Calculated properties

Task: estimate the rev-vdW-DF2 result for an adlayer of MeCp on Sc/Si-terminated ScSi(010) (axes c < a < b) (1.16 nm² of surface per periodic cell).
Answer: Φ(θ = 0.9 nm⁻²) 3.07 eV, mean atoms-in-molecules (Bader) net charge per adsorbate at 0.9 per square nanometre -0.76 e, Φ(θ = 1.7 nm⁻²) 3.20 eV, mean atoms-in-molecules (Bader) net charge per adsorbate at 1.7 per square nanometre -0.75 e, Φ(θ = 2.6 nm⁻²) 3.27 eV and mean atoms-in-molecules (Bader) net charge per adsorbate at 2.6 per square nanometre -0.75 e

Q: What does PBEsol ΔSCF on r2SCAN+rVV10 geometries give for a surface N atom (bonded to 2 H and Si, and to Hf of the adsorbate; 0.2 Å above the adsorbate-free surface's top heavy atom) beside the adsorbed product of the step N-H* + Hf(NEt2)4 → N-Hf(NEt2)3* + HNEt2 on β-Si3N4(0001) surface with 6.0 NH2 and 6.0 NH groups per nm² (coverage 0.67 × 10¹⁴ cm⁻²) (remark: its lab check passed, but had no case like this; the product may have lower forms)?
A: The BE(N 1s) relative to E_vac of the surface prior to adsorption (single-line experimental calibration) is 402.47 eV and the E_B(N 1s) − E_B(substrate N 1s) is 1.92 eV.

Q: What does CCSD(T)//PBE0-D3(BJ) give for the gas-phase reaction GeCl3(NHiPr) → GeHCl3 + HN=CMe2 (remark: not checked against measurements)?
A: The Δ‡H at 298 K (one step) is 273.5 kJ/mol.

Q: What does scalar-relativistic r2SCAN give for a two-atom system of uncharged Sc and Pb in free space (energetically lowest electronic state obtained)?
A: The HOMO energy at 1.3 Å is -3.88 eV, the HOMO energy at 1.4 Å is -3.54 eV, the HOMO energy at 1.5 Å is -4.08 eV, the HOMO energy at 1.6 Å is -4.05 eV, the HOMO energy at 1.8 Å is -4.06 eV and the HOMO energy at 2 Å is -4.13 eV.